Simulation summary

Compound; System; Method; Remark; Site-averaged Zn 1s binding energy shift ΔEB neglecting final-state effects for the 17 atoms with a first coordination shell of 4 O, relative to the overall Zn average [eV]; Site-averaged Zn 1s binding energy shift ΔEB neglecting final-state effects for the 7 atoms with a first coordination shell of 5 O, relative to the overall Zn average [eV]
amorphous oxide with a metal composition of In:Ga:Zn = 5:1:3; 24 Zn atoms, pristine, quenched model 5; r2SCAN; "not checked against measurements; a learned potential made the glass"; 0.08; -0.18